Simulation summary

Task: estimate the rigid-ion Morse (force field) result for GeO2 in I41/amd.
Answer: energy relative to the rutile structure 30.57 meV/atom